Calculated properties

zinc-blende GaAs (110), slab thickness = 6.0 Å by DFT-PBEsol → E_surf 0.7 J m-2; vs observed: surface energy 0.86 J/m² (zinc-blende, (110) face)